Formula	System	Functional	Remark	Result
nitrogen in-diffusion at Ir(111)	weakest-bound of 3 N adatoms per supercell (5.2 atoms/nm²), from its preferred subsurface site in the top 2.15 Å to its preferred site 2.15 to 4.3 Å below the surface, others still adsorbed	BEEF-vdW + harmonic transition-state theory on rescaled rev-vdW-DF2 geometries and vibrations	not checked against measurements	common logarithm of the first-order rate constant (s⁻¹) at 200 °C -17.0; common logarithm of the first-order rate constant (s⁻¹) at 300 °C -11.8; common logarithm of the first-order rate constant (s⁻¹) at 400 °C -8.1
β-phase Si3N4 (0001) surface functionalized with NH2 at 6.0 groups/nm² and NH at 6.0 groups/nm²	etch step (*N)2(*NH)Zr(NH2) + HF(g) → (*N)2(*NH)ZrF + NH3(g) (HF replacing NH2; Zr in place of the reacting Si atom; the site also has a dative bond to *NH), 1.50 nm² surface cell	r²SCAN+rVV10	-	Δμ_⊥ per cell (outward positive, post-step minus pre-step surface, any gas product gone) -0.22 e Å
AlH(N(CH3)2)2 adsorbed on Al-terminated Al3Ta(110)	-	r²SCAN+rVV10//rev-vdW-DF2	the same calculation in rev-vdW-DF2 missed its lab check on binding energies	ΔG_ads (harmonic approximation, 200 °C, 10 Pa) -1.74 eV; ΔG_ads (harmonic approximation, 300 °C, 10 Pa) -1.42 eV; ΔG_ads (harmonic approximation, 400 °C, 10 Pa) -1.11 eV
the reaction CH2CH2I* → CH2ICH* + H* on W(110)	-	harmonic transition-state theory on RPBE//rev-vdW-DF2	the path may rise further; only an estimate, as no saddle converged	log10 k_fwd (s⁻¹) at 200 °C 12.6; log10 k_fwd (s⁻¹) at 300 °C 12.8; log10 k_fwd (s⁻¹) at 400 °C 13.0; log10 k_b (s⁻¹ per site, unit coverages) at 300 °C 9.5